Compound & System & Functional & Remark & Result \\
\hline
a-SiO2 with a surface OH coverage of 4.1 per nm² & reaction O-H* + SiH2I2 → O-SiH2I* + HI, surface cell area 1.45 nm², p = 10 Pa & transition-state theory on HSE06-D3(BJ)//r2SCAN+rVV10 & r2SCAN+rVV10 missed its lab check on sticking probabilities; one patch of a glass that a learned potential made; the slab has a lower form & common logarithm of the net per-site reaction rate in s⁻¹ at 150 °C, competition from other reactions ignored -2.8; common logarithm of the net per-site reaction rate in s⁻¹ at 250 °C, competition from other reactions ignored -2.5; common logarithm of the net per-site reaction rate in s⁻¹ at 350 °C, competition from other reactions ignored -2.3; common logarithm of the net per-site reaction rate in s⁻¹ at 450 °C, competition from other reactions ignored -2.1 \\
amorphous Si3N4 with 4.3 NH2 and 4.3 NH per 100 Å² of surface & reaction N-H* + MoCl5 → N-MoCl4* + HCl at a full inhibitor layer of methanesulfonic acid (bound by MeSO3H + NH2* → CH3SO3* + NH3; 3.4 per nm²), surface cell area 1.16 nm², p = 10 Pa & transition-state theory on r2SCAN+rVV10 & not checked against measurements; an unconfirmed saddle; its edge-sharing tetrahedra may be unusually reactive; one patch of a glass that a learned potential made; the slab has a lower form; with estimated vibrations & common logarithm of the net per-site reaction rate in s⁻¹ at 250 °C, competition from other reactions ignored -14.7; common logarithm of the net per-site reaction rate in s⁻¹ at 400 °C, competition from other reactions ignored -11.9; common logarithm of the net per-site reaction rate in s⁻¹ at 550 °C, competition from other reactions ignored -10.1 \\
Cu2O(100) with 5.6 bridging OH per nm² (a model of copper's native oxide) & reaction C5H7O2* + H* → Hacac at a full inhibitor layer of acetylacetone (enol) (bound by Hacac + OH* → C5H7O2* + H2O; 2.8 per nm²), 1.43 nm² cell & transition-state theory on HSE06-D3(BJ)//r2SCAN+rVV10 & r2SCAN+rVV10 missed its lab check on layers' densities and losses; its electronic state is in doubt; the saddle may be that of another motion & common logarithm of the net per-site reaction rate in s⁻¹ at 150 °C, competition from other reactions ignored -25.2; common logarithm of the net per-site reaction rate in s⁻¹ at 250 °C, competition from other reactions ignored -16.8; common logarithm of the net per-site reaction rate in s⁻¹ at 350 °C, competition from other reactions ignored -11.1; common logarithm of the net per-site reaction rate in s⁻¹ at 450 °C, competition from other reactions ignored -7.1 \\
amorphous HfO2 with 6.7 OH per nm² & reaction O-H* + HfI4 → O-HfI3* + HI at a full inhibitor layer of (dimethylamino)trimethylsilane (bound by SiMe3(NMe2) + H* → SiC3H9* + C2H7N; 2.5 per nm²), less one molecule per cell,, 1.19 nm² cell, gas at 10 Pa & transition-state theory on ωB97M-V//r2SCAN+rVV10 & not checked against measurements; a higher saddle may lie on the way; a lower path may exist; from a constrained structure, not a true saddle; one patch of a glass that a learned potential made; the rate leaves out the wait in a deeper state, so may be far too fast; the top may be a constrained point on the way into the layer; with estimated vibrations & common logarithm of the net per-site reaction rate in s⁻¹ at 150 °C, competition from other reactions ignored -1.0; common logarithm of the net per-site reaction rate in s⁻¹ at 250 °C, competition from other reactions ignored 1.8; common logarithm of the net per-site reaction rate in s⁻¹ at 350 °C, competition from other reactions ignored 2.8 \\
bare W(110) & reaction Hf(NEtMe)4 → Hf(NEtMe)3* + NEtMe* (Hf(NEtMe)4 = tetrakis(ethylmethylamido)hafnium) at a full inhibitor layer of butanal (bound by butanal → C4H7O* + ½ H2; 4.0 per nm²), less one molecule per cell,, 1.48 nm² cell, gas at 10 Pa & transition-state theory on r2SCAN+rVV10 & not checked against measurements; from a constrained structure, not a true saddle; the final products' energy is unknown; with estimated vibrations & common logarithm of the net per-site reaction rate in s⁻¹ at 150 °C, competition from other reactions ignored -34.4; common logarithm of the net per-site reaction rate in s⁻¹ at 250 °C, competition from other reactions ignored -29.2; common logarithm of the net per-site reaction rate in s⁻¹ at 350 °C, competition from other reactions ignored -25.6 \\
bare (100) face of TiN & reaction RuO4 → RuO3* + O* at a full inhibitor layer of trimethoxy(propyl)silane (bound by Si(nPr)(OMe)3 → SiC5H13O2* + CH3O*; 1.7 per nm²), surface cell area 1.78 nm², p = 10 Pa & transition-state theory on optB88-vdW//r2SCAN+rVV10 & not checked against measurements; an unconfirmed saddle; other bonds change too; with estimated vibrations & common logarithm of the net per-site reaction rate in s⁻¹ at 150 °C, competition from other reactions ignored 4.3; common logarithm of the net per-site reaction rate in s⁻¹ at 250 °C, competition from other reactions ignored 4.3; common logarithm of the net per-site reaction rate in s⁻¹ at 350 °C, competition from other reactions ignored 4.2 \\
clean Ru(0001) surface & reaction CoCp(CO)2 → Co(C5H5)(CO)* + CO* (CoCp(CO)2 = dicarbonyl(cyclopentadienyl)cobalt) at a full inhibitor layer of acetylacetone (enol) (bound by Hacac → C5H7O2* + ½ H2; 2.5 per nm²), less one molecule per cell,, surface cell area 1.57 nm², p = 10 Pa & transition-state theory on rev-vdW-DF2//r2SCAN+rVV10 & not checked against measurements; from a constrained structure, not a true saddle; its electronic state is in doubt; with estimated vibrations & common logarithm of the net per-site reaction rate in s⁻¹ at 150 °C, competition from other reactions ignored 4.3; common logarithm of the net per-site reaction rate in s⁻¹ at 250 °C, competition from other reactions ignored 4.2; common logarithm of the net per-site reaction rate in s⁻¹ at 350 °C, competition from other reactions ignored 4.1 \\
clean Cu(111) surface & reaction [C4H9O3P]H* + Hf(MeCp)2Me(OMe) → [C4H9O3P]Hf(MeCp)2(OMe)* + CH4 (Hf(MeCp)2Me(OMe) = methoxo(methyl)bis(methylcyclopentadienyl)hafnium) at a full inhibitor layer of butylphosphonic acid (bound by BuPO3H2 → PC4H10O3* + ½ H2; 5.4 per nm²), surface cell area 1.48 nm², p = 10 Pa & transition-state theory on r2SCAN+rVV10 & not checked against measurements; from a constrained structure, not a true saddle; the final products' energy is unknown; with estimated vibrations & common logarithm of the net per-site reaction rate in s⁻¹ at 150 °C, competition from other reactions ignored -55.8; common logarithm of the net per-site reaction rate in s⁻¹ at 250 °C, competition from other reactions ignored -45.6; common logarithm of the net per-site reaction rate in s⁻¹ at 350 °C, competition from other reactions ignored -38.6 \\